## orthorhombic MnFeCo(1 0 0) [No. 42], 6.8 Å slab
PBE results
net spin moment: 2.44 μB per atom